First-principles data

| formula | symmetry | method | formation energy per S atom by the RPA [eV] |
|---|---|---|---|
| InAl3S6 | P31 | derived from the RPA on formation and cohesion (on r2SCAN's orbitals) | -1.96 |
| PbIn2S4 | Pnma | derived from the RPA on formation and cohesion (on r2SCAN's orbitals) | -1.29 |
| cubic spinel CuIn5S8 | - | derived from the RPA on formation and cohesion (on r2SCAN's orbitals) | -1.28 |